Calculated properties

crystal	symmetry	functional	bulk modulus [GPa]
monoclinic BiLaO₂Se	P2₁/m	PBEsol	80